Computed values

crystal & system & functional & remark & binding energy E$_{b}$ of the copper 2p3/2 level with respect to the Fermi energy after calibration to one experimental line [eV] & Cu 2p3/2 binding energy shift relative to the substrate peak [eV] & initial-state contribution to the substrate-referenced copper 2p3/2 binding-energy shift [eV] & Cu 2p3/2 XPS shift due to final-state effects, measured from the substrate's own peak [eV] \\
\hline
bare Cu(111) & surface Cu atom (bonded to 9 Cu, and to Br of the adsorbate; level with the adsorbate-free surface's top heavy atom; one of 4 alike) beside reacted BBr3 (split into BBr2 (on Cu) and Br (on Cu)), coverage 1.14 per nm² & r2SCAN ΔSCF on r2SCAN+rVV10 geometries & its lab check passed, but had no case like this; other products may be lower & 932.60 & -0.20 & -0.35 & 0.15 \\